{"formula": "ZrPd2Zn2", "sg": "P4/mbm", "xc": "BEEF-vdW", "remark": "doubtful: it includes the strain energy of another functional's geometry", "formation energy [eV per atom]": -0.45}